First-principles data

1. Ni12RhGa3 in P4/mmm: DFT-r2SCAN E_form -0.20 eV per atom